HSE06 on r2SCAN geometries run on amorphous-phase InGaZnO4, O atom (neighbours Ga at 1.90 Å (which has 4 O), Ga at 2.06 Å (5 O), In at 2.32 Å (5 O), In at 2.32 Å (5 O); 2.76 Å from the defect) at an O vacancy holding one H (charge +1; as H on metal; the missing O was bonded to 3 In and 1 Zn; nearest metals Zn at 1.8 Å, In at 2.1 Å, In at 2.4 Å, In at 2.5 Å and Ga at 3.6 Å) (remark: such values missed their lab check; a learned potential made the glass) finished: C_Q(¹⁷O) = 2.76 MHz, electric field gradient asymmetry parameter = 0.48
r²SCAN run on amorphous In-Ga-Zn oxide (In:Ga:Zn = 4:1:1), O atom (bonded to 4 In at 2.13 to 2.28 Å) (the lower in coupling of 2 such), defect-free, quenched sample 2 (remark: such values missed their lab check; a learned potential made the glass) finished: C_Q(¹⁷O) = -1.79 MHz, electric field gradient asymmetry parameter = 0.60
HSE06-D3//r2SCAN+rVV10 run on amorphous SiO2 bearing 4.1 OH per nm², with adsorbed CF3, coverage 0.69 per nm², intact (remark: the same calculation in r2SCAN+rVV10 missed its lab check; one small patch, and a learned potential made the glass; the surface is metastable, as it has a lower form; at best metastable, as a reacted form is lower in r2SCAN+rVV10) finished: electronic adsorption energy ΔE_ads, exothermic negative = -0.28 eV
HSE06 run on C vacancy in a stack of monoclinic HfO2(001) between TaC(001) electrodes, 4.4 Å inside the electrode from interface 1, at a site bonded to 6 Ta, 7.5×10¹³ per cm² (remark: one site in one model; only its sign was checked against measurements) finished: ΔΦe, positive for increasing effective work function = -0.02 eV
HSE06 ΔSCF run on amorphous In3GaZn2O8 with an amorphous Al2O3 overlayer, Al atom (bonded to 4 O at 1.74 to 1.88 Å; 2.7 Å from the defect's centre; 5.0 Å into the amorphous Al2O3 from the interface) at an O vacancy with added N (charge +1; 5.2 Å into the amorphous Al2O3 from the interface) in a stack (remark: atoms' shifts narrowly missed their lab check; one small model of the interface; includes a wider rearrangement of the stack; the frozen core made Al's shifts 12% off in test molecules) finished: Al 2p core-level shift relative to the same atom in the defect-free structure = 0.51 eV
PBEsol (partly with r2SCAN force constants) + T-matrix and Boltzmann transport run on cubic AlSb, Si-for-Al substitution (Si_Al), charge +1, no free-carrier scattering, 1e20 defects/cm³ (remark: the same calculation in r2SCAN missed its lab check on dopants that give free carriers; the defect's scattering is probably a little low) finished: lattice thermal conductivity at 300 K with defect scattering from force-constant changes only = 34.6 W/(m K)
ωB97X-D3(BJ) run on first-order saddle point along the gas-phase silylation pathway from Ti(CH3)Cl3 + Si2H6 to Ti(SiH3)Cl3 + SiH3CH3, singlet path finished: magnitude of the imaginary wavenumber = 364 cm^-1, additional inter-reactant Ti–Si bond distance = 2.52 Å, MBO of the extra Ti–Si bond between the two reactants = 0.58, additional inter-reactant Ti–H bond distance = 2.07 Å, MBO of the extra Ti–H bond between the two reactants = 0.21, sum of Hirshfeld charges on the atoms of the first reactant = -0.12 e
r2SCAN+rVV10 run on Si(001)-(2×1):H, reaction Si3H8(g) + H* → SiH3* + Si2H6(g) (exchange with a surface group; the molecule's Si atom gives one of its own H atoms to the leaving group, and takes the surface's) at a surface Ge atom next to Si, 2.36 nm² cell finished: ΔE_ZPE of the intrinsic activation barrier (adsorbed state → TS) = -0.06 eV, zero-point correction to ETS, with the separated reactants as the zero of energy = -0.03 eV, ZPE(adsorbed state before reaction) − ZPE(separated reactants) = 0.04 eV, ZPE(separated products) − ZPE(separated reactants) = 0.00 eV